h-BN (P63/mmc)
functional: GW (G0W0@PBE)
calculated band gap: 5.09 eV
measured: band gap 6.4 eV (hexagonal, approximate)

K2TaNbO6 (Pm)
functional: PBE
remark: doubtful: it includes the strain energy of another functional's geometry
formation energy: -2.62 eV/atom

ordered Sn0.5Ge0.5 (#119), +2.4% (001) biaxial strain
functional: PBEsol
volume: 29.3 Å³/atom

PtCdSeTe (P4/mmm)
functional: PBEsol
lowest optical phonon at the zone centre (negative if imaginary): 28.33 cm⁻¹

Br3Cs2I3Pb2 (#65)
functional: SevenNet-0 (machine-learned potential)
remark: without LO-TO splitting
highest zone-center phonon: 118 cm-1

Pb3HfZrTiO9 (P3m1), +1% biaxial strain in the (0001) plane
functional: revPBE
energy relative to the unstrained cell: 2.384 meV/atom
mean in-plane stress, positive in tension: 2.608 GPa

Hf2WTaO8 (Cmmm), -3% biaxial strain in the (001) plane, other dimensions held
functional: LDA
remark: doubtful
energy relative to the unstrained cell: 41.37 meV/atom

WO2F2 (Pmc21)
functional: rev-vdW-DF2
remark: doubtful
electron effective mass: 0.78 m_e

platinum monoboride (PtB) (#194)
functional: r2SCAN+rVV10
density of states within about 0.2 eV of the Fermi level: 0.368 states/eV per atom
mean Fermi velocity: 6.259 10⁵ m/s

Cl2I2MnPb, 2D form, in-plane εxx = εyy = +2.4%
functional: HSE03
electron affinity: 3.26 eV

Co2FeNi (#25)
functional: PBEsol
magnetic moment: 1.55 μB/atom

In3Ga3As5Sb (Cm), +1.5% uniaxial strain along [010]
functional: LDA
volume: 25.9 Å³/atom